DFT results

interface between Cr and N-terminated diamond(110) by r²SCAN -> interface energy 3.73 J/m²
interface between Gd3Si5 and Si(111), with Sb segregation by r²SCAN -> interface energy 0.44 J/m²